When an In atom (bonded to 5 O; 2.26 Å from the defect) at an O vacancy with one H 4.1 Å away (charge +1; as H on metal; the missing O was bonded to 4 In; the metals nearest to the vacant site are In at 2.2 Å, In at 2.3 Å, In at 2.5 Å, In at 2.7 Å and Zn at 2.9 Å) in amorphous In-Zn-O with In:Zn = 5:1 is calculated with r²SCAN (remark: such values missed their lab check, which had only other elements; a learned potential made the glass), the ¹¹⁵In nuclear quadrupole coupling constant (C_Q) is -196 MHz and the asymmetry parameter of the nuclear quadrupole interaction is 0.25. We ran HSE06 on r²SCAN geometries on an In atom (bonded to 6 O; to 5 O without the defect; 2.70 Å from the defect) at interstitial H (charge +1; as a hydroxyl; nearest metals Zn at 2.3 Å, In at 2.6 Å, In at 2.7 Å, In at 2.7 Å and In at 2.8 Å) in amorphous In-Zn-O with In:Zn = 2:1 (remark: such values missed their lab check, which had only other elements; a learned potential made the glass; the structure isn't a minimum in HSE06) and found that its ¹¹⁵In nuclear quadrupole coupling constant (C_Q) is 257 MHz. We ran HSE06 on r²SCAN geometries on an In atom (bonded to 5 O; to 6 O without the defect; 2.42 Å from the defect) at an O vacancy (charge 0; the missing O was bonded to 3 In and 1 Ga; nearest metals Ga at 1.5 Å, In at 2.0 Å, In at 2.4 Å, In at 2.5 Å and Ga at 3.5 Å) in amorphous In-Ga-O with In:Ga = 1:1 (remark: such values missed their lab check, which had only other elements; a learned potential made the glass) and found that its ¹¹⁵In nuclear quadrupole coupling constant (C_Q) is 201 MHz. When an In atom (bonded to 6 O; 3.53 Å from the defect) at an O vacancy (charge 0; the missing O was bonded to 1 In and 2 Ga; nearest metals In at 1.5 Å, Ga at 1.6 Å, Ga at 2.4 Å, Zn at 2.7 Å and In at 3.4 Å) in amorphous phase of In-Ga-Zn-O with 3:1:1 cation stoichiometry is calculated with r²SCAN (remark: such values missed their lab check, which had only other elements; a learned potential made the glass), the ¹¹⁵In nuclear quadrupole coupling constant (C_Q) is -234 MHz and the asymmetry parameter of the nuclear quadrupole interaction is 0.60. We ran r²SCAN on an In atom (bonded to 5 O and 1 H; to 6 O without the defect; 2.02 Å from the defect) at an O vacancy holding one H (charge +1; as H on metal; the missing O was bonded to 1 In, 1 Ga and 1 Zn; nearest metals Ga at 1.8 Å, In at 2.1 Å, Zn at 2.3 Å, Ga at 3.1 Å and In at 3.7 Å) in amorphous phase of In-Ga-Zn-O with 3:2:1 cation stoichiometry (remark: such values missed their lab check, which had only other elements; a learned potential made the glass) and found that its ¹¹⁵In nuclear quadrupole coupling constant (C_Q) is 186 MHz and its asymmetry parameter of the nuclear quadrupole interaction is 0.40. When an In atom (bonded to 6 O at 2.04 to 2.47 Å) in amorphous In-Ga-O with In:Ga = 2:1 (quenched structure 6, no defects) is calculated with r²SCAN (remark: such values missed their lab check, which had only other elements; a learned potential made the glass), the ¹¹⁵In nuclear quadrupole coupling constant (C_Q) is 415 MHz and the asymmetry parameter of the nuclear quadrupole interaction is 0.68. We ran HSE06 on r²SCAN geometries on an In atom (neighbours O at 2.12, 2.12, 2.14, 2.14 and 2.18 Å; nearest metal Ga at 3.27 Å; 2.84 Å from the defect) at interstitial H (charge +1; as a hydroxyl; nearest metals In at 2.4 Å, In at 2.6 Å, Ga at 2.8 Å, In at 2.8 Å and In at 3.0 Å) in amorphous In-Ga-O with In:Ga = 3:1 (remark: such values missed their lab check, which had only other elements; a learned potential made the glass; includes a lasting rearrangement of the glass) and found that its ¹¹⁵In nuclear quadrupole coupling constant (C_Q) is 293 MHz and its asymmetry parameter of the nuclear quadrupole interaction is 0.29. We ran HSE06 on r²SCAN geometries on an In atom (bonded to 6 O at 2.06 to 2.54 Å) in amorphous phase of In-Ga-Zn-O with 2:1:3 cation stoichiometry (quenched structure 3, no defects) (remark: such values missed their lab check, which had only other elements; a learned potential made the glass) and found that its ¹¹⁵In nuclear quadrupole coupling constant (C_Q) is 366 MHz. When an In atom (with a share of the trapped electrons; neighbours O at 2.06, 2.16, 2.18 and 2.43 Å; nearest metal In at 2.85 Å; 2.09 Å from the defect) at an O vacancy holding one H (charge -1; as H on metal; the missing O was bonded to 3 In and 1 Zn; nearest metals In at 2.1 Å, In at 2.1 Å, Zn at 2.2 Å, In at 2.6 Å and Zn at 3.7 Å) in amorphous phase of In-Ga-Zn-O with 10:1:1 cation stoichiometry is calculated with r²SCAN (remark: such values missed their lab check, which had only other elements; a learned potential made the glass; it may ionize in a larger cell; metals trap two of the electrons, and in HSE06 such forms are almost never as stable as charge +1), the ¹¹⁵In nuclear quadrupole coupling constant (C_Q) is -224 MHz and the asymmetry parameter of the nuclear quadrupole interaction is 0.54. We ran r²SCAN on an In atom (bonded to 6 O at 2.09 to 2.33 Å) in amorphous In-Ga-Zn oxide (In:Ga:Zn = 2:3:1) (defect-free, quenched sample 8) (remark: such values missed their lab check, which had only other elements; a learned potential made the glass) and found that its ¹¹⁵In nuclear quadrupole coupling constant (C_Q) is 125 MHz and its asymmetry parameter of the nuclear quadrupole interaction is 0.79. When an In atom (bonded to 6 O; to 7 O without the defect; 2.28 Å from the defect) at an O vacancy (charge +2; the missing O was bonded to 3 In and 1 Ga; nearest metals Ga at 2.3 Å, In at 2.3 Å, In at 2.4 Å, In at 2.7 Å and Ga at 2.9 Å) in amorphous In-Ga oxide (In:Ga = 1:2) is calculated with r²SCAN (remark: such values missed their lab check, which had only other elements; a learned potential made the glass), the ¹¹⁵In nuclear quadrupole coupling constant (C_Q) is 112 MHz and the asymmetry parameter of the nuclear quadrupole interaction is 0.59.